Computed values

Q: What does HSE06+D3 give for BSe (P6$_3$/mmc, hexagonal)?
A: The atomic volume is 15 Å^3/atom.

Q: What does DFT-PBEsol give for Sc2Ta3Ge4 (Pnma)?
A: The electrical resistivity due to phonon scattering at 300 K along the least resistive direction is 64.39 μΩ·cm, the electrical resistivity anisotropy ratio (max/min) is 1.49, the electron-phonon resistivity at 77 K in the Ziman approximation is 10.53 μΩ·cm, the phonon-limited TCR at 300 K is 0.369 % per K, the Drude relaxation time at 300 K is 17.6 fs and the unscreened plasma energy ħω_p calculated with the PBEsol functional is 1.93 eV.

Q: What does DFT-PBEsol give for CoRh4Pd2 (R-3m)?
A: The elastic shear modulus is 118 GPa and the modulus of elasticity is 306 GPa.

Task: estimate the r2SCAN, initial state alone result for Cu2CdSiSe4 (I-42m) (element: Se).
Answer: average selenium 3d5/2 XPS binding energy (initial-state estimate) 53.80 eV and maximum Se 3d5/2 BE difference between sites (initial-state estimate) 0.00 eV

Task: estimate the DFT-HSE06 result for KBa$_2$NbO$_4$(O$_2$) (Pnma, orthorhombic).
Answer: calculated VBM–CBM gap 3.9 eV

Q: What does r2SCAN+D4 give for BN (P$\bar{3}$c1, trigonal)?
A: The net spin moment is 0.0 μB/atom.

Experiment gives BeO (P63mc) a band gap of 10.6 eV.
Task: estimate the DFT-HSE06 result for wurtzite BeO (P63mc).
Answer: calculated direct band gap 9.58 eV

Q: What does DFT-r2SCAN give for the (100) surface of MnCo (Pm-3m)?
A: The surface energy per unit area is 2.3 J/m².

Q: What does PET-OMat, on slabs that it relaxed and DFT didn't give for U$_3$Au$_3$Sn$_4$ (I$\bar{4}$3d, cubic) (face: (1 0 0))?
A: The mean surface energy γ of the equilibrium morphology, with slab geometries optimised by an ML potential alone is 0.91 J/m², the area fraction of the dominant facet family in the Wulff shape (slabs relaxed by MLIP only) is 39 %, the Wulff shape flatness (slabs relaxed with an MLIP only) is 1, the elongation of the equilibrium crystal habit, based on surface slabs optimised with a machine-learned potential alone is 1, the Wulff particle sphericity Ψ (slabs relaxed by MLFF only) is 0.98 and the {100} area fraction of the Wulff shape (slabs relaxed by MLIP only) is 0.00 %.

Task: estimate the DFT-HSE06 result for MoTeO$_6$ (Pc, monoclinic).
Answer: calculated direct band gap 3.04 eV

Q: What does HSEsol give for PdAu$_2$O$_4$ (Fddd, orthorhombic)?
A: The calculated direct band gap is 2.23 eV, the calculated band gap with SOC is 2.18 eV, the density is 10.19 g cm⁻³ and the decomposition energy (negative if stable) is 136 meV atom⁻¹.

Q: What does r2SCAN+rVV10 give for RbCaCl$_3$ (Pnma, orthorhombic)?
A: The net spin moment is 0.0 μB/atom.

Q: What does DFT-r2SCAN give for RbSc$_2$OTe$_2$(001) (P4/mmm, tetragonal)?
A: The vacuum work function is 1.0 eV.

Task: estimate the DFT-r2SCAN result for BeSe(11$\bar{2}$3) (R3m, rhombohedral) (remark: may be polar).
Answer: surface energy per unit area 0.7 J/m²

Q: What does DFT-r2SCAN give for MoSnSb (P4/mbm, tetragonal)?
A: The density is 8.97 g cm⁻³, the decomposition energy (negative if stable) is 93 meV atom⁻¹, the cohesive energy per atom is 3.73 eV per atom and the electronic DOS g(E$_F$) is 0.54 per eV per atom.

Q: What does DFT-r2SCAN give for Li$_2$Co$_{12}$Ni$_7$ (P3m1, trigonal)?
A: The atomic volume is 11 Å^3/atom.

Task: estimate the DFT-r2SCAN result for Y2NiRhSi2 (Pmc21).
Answer: net spin moment 0.0 μB/atom

Task: estimate the DFT-r2SCAN result for ScZrBe$_2$Si$_2$ (P$\bar{3}$m1, trigonal).
Answer: atomic volume 15 Å^3/atom

Q: What does r2SCAN+rVV10 give for the (110) surface of PaRu2In (Fm-3m)?
A: The surface energy per unit area is 1.3 J/m².

Q: What does r2SCAN+rVV10 give for Na4Li3Ba8AgTe8F8 (P-42m)?
A: The density is 5.04 g cm⁻³, the decomposition energy (negative if stable) is 29 meV atom⁻¹ and the cohesive energy per atom is 4.32 eV per atom.

Q: What does r2SCAN+U ΔSCF, scaled to measurement give for Gd$_3$SiO$_5$N (Cmc2$_1$, orthorhombic)?
A: The estimated energy of the first Ce³⁺ 4f–5d absorption band is 2.56 eV.

Q: What does DFT-r2SCAN give for SrIr$_3$Ge$_3$ (I4/mmm, tetragonal)?
A: The bulk modulus is 102 GPa.

Task: estimate the r2SCAN+rVV10 result for Ba$_6$BiSc(BO$_3$)$_6$ (R$\bar{3}$, rhombohedral).
Answer: bulk modulus 86 GPa

Task: estimate the DFT-r2SCAN result for LiMgScNb$_6$O$_{11}$(001) (P2$_1$/m, monoclinic).
Answer: adsorption energy of intact CH$_4$ (r²SCAN) -0.32 eV